First-principles data

| Formula | Symmetry | System | Method | Result |
|---|---|---|---|---|
| TiZrSr₂O₆ | I4/m, no. 87 | at 2 gigapascals | PBE | a 5.656 angstrom; unit-cell parameter c 8.126 angstrom; theoretical density 5.241 g/cm3; mean NN distance 2.116 angstrom; d_min(O–first shell) 1.976 angstrom; longest O–neighbour distance in the first coordination sphere 2.085 angstrom |
| Ta₄CN | P312, no. 149 | under biaxial strain of +1.6% in the (11-20) plane, other dimensions fixed | PBEsol | mean NN distance 2.169 angstrom; d_min(Ta–first shell) 2.163 angstrom; longest Ta–neighbour distance in the first coordination sphere 2.192 angstrom |
| NbP | Pnma, no. 62 | +1.2% isotropic strain within the (100) plane | PBEsol | density of states within about 0.2 eV of the Fermi energy 0.389 states/eV per atom; strain energy per atom 3.785 meV per atom; average in-plane stress (tensile positive) 3.443 GPa |
| Fe₂SrP₄O₁₄ | P-1, no. 2 | - | r2SCAN | maximum spin magnetic moment on a single atom 4.230 μ_B |